{"compound": "BeCdSn2P4", "space_group": "I-4", "system": "(100) surface, 11.3 Å film", "method": "PBE+D3", "ionization energy [eV]": 4.77}
{"compound": "BiSeI", "space_group": "Pnma", "system": "(010) surface, 6.3 Å film", "measured": "BiSeI (Pnma): ionisation energy = 6.3 eV (approximate, BiOI contamination on sample surface)", "method": "RPBE", "ionization energy [eV]": 5.28}